{"compound": "amorphous multicomponent oxide with In, Ga and Zn cations in a mole ratio of 1:1:4", "system": "O atom (bonded to 2 In and 2 Zn; 3.45 Å from the defect) at interstitial H (charge +1; as a hydroxyl; nearest metals Ga at 2.4 Å, Zn at 2.6 Å, In at 2.6 Å, Ga at 3.1 Å and Ga at 3.5 Å)", "method": "r2SCAN meta-GGA", "remark": "such values missed their lab check; a learned potential made the glass", "quadrupole coupling C_Q of ¹⁷O [MHz]": 2.78, "field-gradient asymmetry η": 0.56}
{"compound": "amorphous multicomponent oxide with In, Ga and Zn cations in a mole ratio of 1:3:2", "system": "O atom (bonded to 3 Ga; 2.53 Å from the defect) at interstitial H (charge -1; as a hydroxyl; nearest metals Zn at 2.3 Å, Ga at 2.4 Å, Ga at 2.4 Å, In at 2.8 Å and In at 3.2 Å)", "method": "r2SCAN meta-GGA", "remark": "such values missed their lab check; a learned potential made the glass; metals trap two of the electrons, and in HSE06 such forms are almost never as stable as charge +1; includes a lasting rearrangement of the glass", "quadrupole coupling C_Q of ¹⁷O [MHz]": 4.03, "field-gradient asymmetry η": 0.77}